Computed values

Task: estimate the r2SCAN result for Fe3Au8 (C2/m).
Answer: theoretical energy gap 0.00 eV

Task: estimate the EAM (force field) result for Au4Ag3 (Immm) (remark: without LO-TO splitting).
Answer: top zone-centre optical mode 159 cm-1

Q: What does GFN1-xTB (tight binding) give for AlB4N5 (I-4) (+3% axial strain in the [001] direction)?
A: The m_h* (harmonic average over directions) is 0.905 m_0, the strain-induced change in total energy is 8.367 meV per atom and the uniaxial stress σ (positive in tension) is 13.01 GPa.

Q: What does TM give for cubic BaFeO3 (Pm-3m) (+2.4% axial strain in the [001] direction)?
A: The D(E) averaged from about 0.2 eV below to about 0.2 eV above E_F is 0.232 states/eV per atom, the spin polarization P close to the Fermi level is -16.26 %, the maximum local spin moment is 2.964 μ_B, the strain-induced change in total energy is 3.939 meV per atom and the uniaxial stress σ (positive in tension) is 4.306 GPa.

Q: What does HSE06 give for CaSnCl6 (R-3)?
A: The theoretical E_g^dir is 4.341 eV, the Voigt–Reuss–Hill shear modulus is 11.94 GPa, the Young's modulus E in the Hill approximation is 29.22 GPa, the elastic modulus C11 is 29.89 GPa, the elastic modulus C12 is 4.56 GPa and the elastic modulus C13 is 14.21 GPa.

Q: What does PBEsol give for V2Ir (Fd-3m) (at the lattice parameters of Cr2Ir)?
A: The D(E) averaged from about 0.2 eV below to about 0.2 eV above E_F is 0.433 states/eV per atom.

Q: What does r2SCAN give for ordered Ga0.25Al0.75As0.25Sb0.75 (P3m1) ((10-10) in-plane biaxial strain of -1%)?
A: The volume per atom is 27.5 Å^3/atom.

Task: estimate the BEEF-vdW result for Zr5TaSi4 (P4/m) (remark: doubtful: it includes the strain energy of another functional's geometry).
Answer: E_f -0.85 eV/atom

Task: estimate the PBEsol result for Ti4Ru2Fe4Ir2Zn3Ga (Fmm2).
Answer: magnetic moment per atom 0.26 Bohr magnetons per atom

Q: What does vdW-DF-cx give for Mo3S2Te4 (P3m1) (at 4.5 gigapascals)?
A: The theoretical energy gap is 0.00 eV.

Q: What does r2SCAN give for L12 Pt3Sn (Pm-3m)?
A: The a is 4.030 Å, the calculated density is 17.86 g/cm^3 and the average distance from each atom to its closest neighbor is 2.850 Å.
In experiments on it, a = 4.01 Å (L1_2, 298 K).

Task: estimate the r2SCAN result for HgPbSe (P4/nmm).
Answer: refractive index at 193 nm 0.635 and extinction coefficient at 193 nm 1.483

Task: estimate the PET-OMat-S (machine-learned potential) result for Zr4Ni7Ge6 (Im-3m) (remark: without LO-TO splitting).
Answer: top zone-centre optical mode 261 cm-1

Q: What does r2SCAN give for GdCuOSe (P4/nmm)?
A: The volume per atom is 16.7 Å^3/atom.

Task: estimate the r2SCAN-L result for ordered Mg0.25Cd0.75S (I-42m).
Answer: volume per atom 24.7 Å^3/atom

Task: estimate the MACE-MPA-0 (machine-learned potential) result for ordered InP0.5As0.375Sb0.125 (P3m1).
Answer: volume per atom 28.8 Å^3/atom

Task: estimate the PBEsol result for W2Co2NiRh (C2) ((001) in-plane biaxial strain of -1.6%).
Answer: D(E) averaged from about 0.2 eV below to about 0.2 eV above E_F 1.044 states/eV per atom, strain-induced change in total energy 12.27 meV per atom and average of the two in-plane principal stresses (tension taken as positive) -10.12 GPa

Task: estimate the HSE06+BSE result for SrC4O4 (I41/amd).
Answer: binding energy of the first direct exciton 2.884 eV, lowest dipole-allowed exciton energy 4.375 eV and BSE refractive index at 589 nm 1.754

Task: estimate the LDA result for NbCo3B2 (P6/mmm).
Answer: volume per atom 9.4 Å^3/atom

Task: estimate the PET-OMat-S (machine-learned potential) result for PdCu2Ag (P4/mmm).
Answer: K_0 131 GPa

Task: estimate the PET-OMat-S (machine-learned potential) result for MnCo2In (Fm-3m) (at the lattice parameters of MnCo2Al).
Answer: Voigt–Reuss–Hill shear modulus 112.8 GPa, Young's modulus E in the Hill approximation 305.6 GPa, elastic modulus C11 428.0 GPa, elastic modulus C12 313.7 GPa, elastic modulus C44 177.3 GPa and polycrystalline Poisson's ratio ν (Hill average) 0.355

Q: What does SevenNet-0 (machine-learned potential) give for silver orthotellurate (Ag6TeO6) (R-3) (remark: doubtful: it relaxed to a cell whose proportions differ from the given one's by over 8%; without LO-TO splitting)?
A: The top zone-centre optical mode is 525 cm-1.

Task: estimate the LDA result for ZrNi2As2 (I4/mmm).
Answer: E_f -0.61 eV/atom

Task: estimate the HSE06 result for aluminium antimonide (AlSb) (P6_3/mmc) (remark: doubtful: it includes the strain energy of another functional's geometry).
Answer: energy per atom referenced to the Cm structure -151.7 meV per atom